HSE06 on r2SCAN geometries run on amorphous mixed oxide of indium, gallium and zinc in the atomic proportions 1:2:1, Ga atom (bonded to 4 O; 3.23 Å from the defect) at an O vacancy (charge +2; the missing O was bonded to 1 In and 2 Ga; nearest metals Ga at 2.0 Å, In at 2.4 Å, Ga at 3.0 Å, Ga at 3.1 Å and Ga at 3.2 Å) (remark: such values missed their lab check; a learned potential made the glass) finished: nuclear quadrupole coupling constant C_Q of ⁷¹Ga = 13.7 MHz
r²SCAN run on Ru replacing Cu at the Σ5 [001](310) symmetrical tilt boundary of fcc Cu, 1 Ru atom per 0.20 nm² of GB, loaded normal to the GB at 0 K, lateral dimensions fixed, 40-site bicrystal, minimum width 3.6 Å, GB spacing 12 Å, strain relative to the clean bicrystal length, tension positive (remark: not fully relaxed) finished: normal stress at 21% strain = 12.0 GPa, normal stress at 24% strain = 11.6 GPa
GGA-PBEsol run on adsorbed Co monomer on Pt(111) stretched biaxially by 3% (remark: the same calculation in r2SCAN+rVV10 missed its lab check on metal adatoms) finished: E_b of the adatom relative to the free atom (negative = bound) = -4.826 eV
GGA-PBEsol run on c-BAs, aluminum interstitial migration, path: the lowest for long-range travel, charge +3 (remark: not checked against measurements) finished: lowest principal value of the elastic dipole difference, saddle point minus orientation-averaged ground state (positive = expansive) = -2.3 eV, intermediate principal component of the activation elastic dipole, saddle point minus orientation-averaged ground state (positive if it expands the crystal) = 6.4 eV, largest principal value of the saddle-point elastic dipole tensor relative to the orientationally averaged ground-state dipole tensor (positive for lattice expansion) = 6.4 eV
rev-vdW-DF2 run on H* on Si-terminated TaSi2(10-12) with CH3O* preadsorbed at a coverage of 7.9 nm⁻², cell cross-section 1.53 nm^2 (remark: the surface itself rearranges; the layer rearranges into a lower form than its reference; the layer has a lower arrangement that the search missed; the search may have missed a lower arrangement of the layer; may include a further rebuilding of the surface) finished: shortest interfacial H–Si bond, adsorbate H to surface Si = 1.73 Å, shortest interfacial H–Ta bond, adsorbate H to surface Ta = 1.87 Å
r²SCAN run on extra nickel atom in organosilicate glass (SiCOH) in which every Si bears one methyl group, net charge 0, mean of per-cell minimum-energy sites (remark: the glass is a bond-switching model) finished: net atomic charge of Ni from Bader analysis = 0.13 e, total spin moment M_tot = 0.0 μ_B
r2SCAN+rVV10 run on bare monoclinic-phase HfO2 (001) substrate, surface Hf atom (bonded to 6 O, and to F of the adsorbate; 1.0 Å below the adsorbate-free surface's top heavy atom; one of 2 alike) beside intact adsorbed MoF6, coverage = 0.95/nm2 (remark: the surface is metastable, as it has a lower form; partly dissociated, with a bond stretched by over 18%; at best metastable, as a reacted form is lower; a bond of the surface opens) finished: smallest bond length d(Hf–O) = 1.99 Å, length of the longest hafnium–oxygen bond = 2.80 Å, surface–adsorbate Hf–F bond length = 2.49 Å
HSE run on Si, pair made of substitutional antimony and carbon in an interstitial position, ground-state structure at each charge state q finished: defect relaxation volume for q = 0 = 18.5 Å³, lower bound over defect orientations of the formation energy change per unit tensile biaxial strain in the (001) plane, defect charge 0 = -234 meV/%, max. slope of formation energy vs. (001) biaxial tensile strain across orientational variants of the defect, charge 0 = 41 meV/%, strain sensitivity of the defect formation energy under [110] uniaxial tensile stress, signed minimum over orientations (q = 0) = -118 meV/%, rate of change of the formation energy with uniaxial-stress tensile strain along [110], q = 0, highest value over orientations = 58 meV/%
r²SCAN run on alpha-Al2O3 (R-3c), Ag on Al's site, net spin 2 μB at charge 0 and 1 μB at charge -1 (remark: such values missed their lab check) finished: emission linewidth at 0 K for electron capture by the 0 charge state = 0.65 eV, photoluminescence linewidth at 0 K for recombination of a valence-band hole with the defect in charge state -1 = 0.60 eV
DD-r2SCAN run on anatase TiO2 (I4_1/amd), cobalt dopant on a titanium site, N↑ − N↓ equivalent to 3 μB at q = +2 and 2 μB at q = +1, higher-lying local minimum at q = +1 (remark: the same atoms are lower as another defect; the spin is unsure; the host also self-traps holes; such values missed their lab check) finished: vertical emission energy for radiative capture of a hole by the defect in charge state +1 = 0.35 eV, vertical photoionization energy for hole emission from charge state +2 = 1.87 eV
LAK on r2SCAN geometries run on amorphous mixed oxide of indium, gallium and zinc in the atomic proportions 1:4:1, Ga atom (bonded to 4 O; to 5 O without the defect; 3.21 Å from the defect) at an O vacancy (charge 0; the missing O was bonded to 1 In, 1 Ga and 1 Zn; nearest metals In at 2.3 Å, Zn at 2.3 Å, Ga at 2.6 Å, Ga at 2.6 Å and Zn at 3.2 Å) (remark: such values missed their lab check; a learned potential made the glass; it may ionize in a larger cell; includes a lasting rearrangement of the glass) finished: nuclear quadrupole coupling constant C_Q of ⁷¹Ga = -18.9 MHz
HSE run on monoclinic ZrO2, pair made of a gallium dopant on a zirconium site and a nitrogen dopant on an oxygen site, charge +1, spin 1/2, on the O site with 3 Zr at a mean 2.09 Å, about C1 symmetry, nucleus: O with 3 Zr at 2.11 to 2.22 Å, 2.73 Å from the atom with the most spin (remark: this charge is never the stable one) finished: ¹⁷O principal hyperfine coupling constant (smallest in magnitude) = -1.61 MHz, intermediate-magnitude principal value of the ¹⁷O hyperfine tensor = -1.92 MHz, largest-magnitude principal value of the ¹⁷O hyperfine tensor = -13.0 MHz, core-polarisation term of the isotropic ¹⁷O HFCC = 2.80 MHz
r2SCAN-D4/SMD//B3LYP-D4 with no outer waters and a literature proton hydration energy run on ionization equilibrium [Ba(H2PO4)(H2O)8]⁺ ⇌ H⁺ + [Ba(HPO4)(H2O)7] + H2O in aqueous media, ligand, in any protonation state: phosphate (remark: the same calculation in ωB97M-V/SMD missed its lab check; the method's mean absolute error on like measurements is 4.0 log units) finished: negative base-10 logarithm of the acid dissociation constant at 25 °C = 3.4
optB88-vdW//rev-vdW-DF2 run on reaction ScCp2Cl(g) + SiCl4(g) + 5/2 H2(g) → ScSi(s) + 5 C2H2(g) + 5 HCl(g) (remark: this method missed its lab check, putting depositions too far uphill) finished: reaction energy without zero-point or thermal corrections = 16.11 eV, free energy of reaction, ΔG_r, at 200 °C and a partial pressure of 1 bar for each gas = 11.26 eV, free energy of reaction, ΔG_r, at 300 °C and a partial pressure of 1 bar for each gas = 10.34 eV, free energy of reaction, ΔG_r, at 400 °C and a partial pressure of 1 bar for each gas = 9.42 eV
HSE run on monoclinic (P21/c) Hf0.5Zr0.5O2 with Si on 6.25% of the cation sites and Ce on 6.25% of the cation sites, stress-free, one quasi-random Hf14Zr14Si2Ce2O64 cell (remark: not checked against measurements) finished: shortest cell edge in the pseudocubic setting = 5.146 Å, intermediate pseudo-cubic cell parameter = 5.147 Å, largest of the three pseudocubic cell lengths = 5.381 Å
RPBE//rev-vdW-DF2 run on CH3CH(CH3)OH adsorbed on Ru(0001) precovered with 2.0 CH2CHCHCH2 per nm², 1.02 nm² cell (remark: the same calculation in rev-vdW-DF2 missed its lab check on clean surfaces) finished: E_ads (negative if bound) = 0.27 eV, coverage-induced change in adsorption energy from the clean surface (positive if weaker) = 0.29 eV
ωB97X-D3(BJ) run on vapor-phase ligand metathesis of MoHF5 with AlH3 giving MoH2F4 and AlH2F (remark: a species has a lower, rearranged form) finished: entropy of reaction at 298 K and 1 bar = 17.7 J/(mol K), ZPE correction to ΔH_rxn = 2.9 kJ/mol
r2SCAN+rVV10 run on OH-terminated α-cristobalite SiO2(101) with 4.9 single Si-OH groups per nm², band of the Si-O stretch of O bonded to Hf and Si (mixed with the Hf-O stretch of O bonded to Hf and Si; one mode per cell) at the reacting site after the step O-SiMe3* + HfCl4 → O-HfCl3* + SiMe3Cl (earlier: SiMe3(NMe2) binds at O-H and loses NMe2 as HNMe2), supercell cross-section 1.6 nm² (remark: such values missed their lab check in r2SCAN+rVV10; the product may have lower forms) finished: band position (harmonic approximation) = 1031 cm^-1, ν̃_harm with H replaced by ²H = 1033 cm^-1
rev-vdW-DF2 run on CH3O(ad) on an Ir(111) slab preloaded with 3.1 acac ligands per nm², 1.61 nm² cell, acac: acetylacetonate (remark: the layer has a lower arrangement that the search missed; the search may have missed a lower arrangement of the layer) finished: shortest interfacial O–Ir bond, adsorbate O to surface Ir = 2.04 Å, longest intra-adsorbate C-H bond length = 1.12 Å, adsorbate C–O bond length = 1.38 Å
PW6B95-D3(BJ)//ωB97X-D3(BJ) run on the reactant complex of the gas-phase ligand exchange AlHF2 + BH3 → AlH2F + BH2F, singlet (remark: not checked against measurements) finished: relative enthalpy at 298 K (vs. separated reactants) = -155.4 kJ/mol
HSE06 on r2SCAN geometries run on Si2N2O, primary N recoil, sinoite structure, c < b < a, PKA bonded to 3 Si, 200-atom supercell, 0 K, recoil along [-0.17 1 -0.64], 54° from the direction to a bonded neighbor, impact parameter 1.4 Å with the Si atom 1.0 Å ahead, single trajectory, PKA energy 17.2 eV (remark: not checked against measurements) finished: stored energy E_stored of the displacement damage after structural relaxation = 7.26 eV
LAK on r2SCAN geometries run on InN (P63mc) with O on 2.78% of the N sites (8.9×10²⁰ cm⁻³), periodic array of neutral dopants, at the undoped r2SCAN lattice, no spin-orbit coupling (remark: not checked against measurements) finished: ΔE_V on doping (host-core aligned) = -0.040 eV, retained spectral weight at the valence band maximum (VBM) = 95 %, O character of the VBM = 0.4 %, shift of the conduction band minimum on doping, referenced to the host atomic cores = -0.111 eV, spectral weight P_Km(k) of the conduction band edge state = 99 %, percentage contribution of oxygen to the conduction band minimum (CBM) = 1.0 %
r²SCAN run on amorphous InGaZnO4 of low density (5.24 g/cm³), In atom (with a share of the trapped electrons; neighbours O at 2.07, 2.22, 2.50 and 2.51 Å; nearest metal Zn at 2.54 Å; 1.91 Å from the defect) at an O vacancy with one H 2.5 Å away (charge -1; as H on metal; the missing O was bonded to 1 In and 2 Zn; the metals nearest to the vacant site are Zn at 1.2 Å, In at 1.9 Å, Zn at 2.8 Å, Ga at 3.1 Å and Ga at 3.4 Å) (remark: such values missed their lab check, which had only other elements; a learned potential made the glass; metals trap two of the electrons, and in HSE06 such forms are almost never as stable as charge +1) finished: ¹¹⁵In quadrupolar coupling constant C_Q = -542 MHz, asymmetry η_Q of the quadrupole coupling tensor = 0.65
LC-ωPBE-D3(BJ)/SMD//B3LYP-D4 run on aqueous-phase scission of the Si-C linkage by HF with H3O⁺ in the Si(OH)2F-CH3 cluster representing a low-κ organosilicate dielectric, extra explicit H2O: 3, etchant: 1 mol/L, preassociated, mechanism: associative (remark: this method missed its lab check) finished: Gibbs free energy of the reactant complex relative to the separated reactants at 25 °C = 26.7 kJ/mol, Gibbs free energy of the first transition state (Si-F bond formation and H transfer) relative to the separated reactants at 25 °C = 63.6 kJ/mol, ΔG(separated reactants → intermediate adduct) at 25 °C = 47.1 kJ/mol, relative free energy of TS2 at 25 °C (Si-C cleavage and H transfer, separated reactants taken as zero) = 154.4 kJ/mol, Gibbs free energy change from the separated reactants to the product complex at 25 °C = -67.2 kJ/mol